Computed values

Compound, Symmetry, Method, DOS within ~0.4 eV of E_F [states/eV per atom]
Sc4ZrNi2Bi, Fmmm, optPBE-vdW, 1.124